Calculated properties

[PBEsol] Ge₂Mg₂Se₂STe in Cm, no. 8: optical absorption threshold at 10 per micron = 1.442 eV, 589 nm reflectivity = 54.92 %, refractive index at 589 nm = 4.719, extinction coefficient k at 589 nm = 3.027, refractive index at 193 nm = 1.627, extinction coefficient k at 193 nm = 2.075
[rev-vdW-DF2] In₃Se₄ (indium selenide), atomically thin sheet: density of states within about 0.4 eV of the Fermi energy = 0.186 states/eV per atom
[HSE06] BaSiTe₃ in P1̄, no. 2: electron band mass = 0.75 m₀
[r2SCAN+D3(BJ)-ATM] silver tetracyanoborate (AgBC₄N₄) in P4̄3m, no. 215, copper dopant on a boron site, 1 in 4 (remark: doubtful): computed largest E_g near the Fermi energy = 1.984 eV